Computed values

Calculations on CuTi2 (100) in I4/mmm, tetragonal (4.3 Å thick) with DFT (r2SCAN) yield a work function of 3.69 eV.
Experiment gives TiSi2 (Fddd) a work function of 3.95 eV. Calculations on the (001) surface of C54 TiSi2 in Fddd (10.6 Å film) with DFT (PBEsol) yield a work function of 3.78 eV.